Calculated properties

Compound, Case, Method, Remark, Result
reaction Ru(C6H6)(tmm)* → Ru(CH2C(CH)CH2)(C6H6)* + H* on Ru(0001), tmm: trimethylenemethane, harmonic transition-state theory on RPBE//rev-vdW-DF2, "the reactant is unbound in this method, so this means little", lg(k_fwd/s⁻¹) at 200 °C 9.7; lg(k_fwd/s⁻¹) at 300 °C 10.2; lg(k_fwd/s⁻¹) at 400 °C 10.5
elementary step MoOCl4* → MoCl4* + O* on Cl-covered Mo(110) with 5.3 preadsorbed Cl atoms per nm², surface cell area 1.12 nm², harmonic transition-state theory on rev-vdW-DF2, "this method missed its lab check on clean surfaces' barriers; the layer rearranges into a higher form than its reference, and a lower one may exist; it may split as it lands; the saddle has no imaginary mode on a rigid slab; the barrier may be too low, as DFT didn't follow the whole path", "lg(k_fwd/s⁻¹) at 200 °C 7.8; lg(k_fwd/s⁻¹) at 300 °C 8.7; lg(k_fwd/s⁻¹) at 400 °C 9.2; 300 °C reverse rate constant per site at unit coverages, log10(k/s⁻¹) 1.9"
the reaction CH3OH* → CH3O* + H* on Rh(111) precovered with 3.0 CH2CHCH2 per nm², 1.01 nm² cell, harmonic transition-state theory on optB88-vdW//rev-vdW-DF2, the same calculation in rev-vdW-DF2 missed its lab check on clean surfaces' barriers, "lg(k_fwd/s⁻¹) at 200 °C 5.9; lg(k_fwd/s⁻¹) at 300 °C 6.9; lg(k_fwd/s⁻¹) at 400 °C 7.5; 300 °C reverse rate constant per site at unit coverages, log10(k/s⁻¹) 7.0"